Calculated properties

Calculations on alpha-CsPbI3 [Pm-3m] (at 2 GPa) with GW (G0W0@PBE) yield a calculated E_g^dir of 1.873 eV.
With LDA, we obtain for a 2D sheet of TaSnS4 (biaxial in-plane strain ε = +1.2%) (remark: doubtful) an energy relative to the unstrained structure of 2.672 meV per atom.
Calculations on SrAl2NbO6 [P-3m1] with MACE-MPA-0 (machine-learned potential) yield an incompressibility of 143 GPa.
With PBE, we obtain for Co2Ni3Si10 [Immm] an enthalpy of formation of -0.43 eV per atom.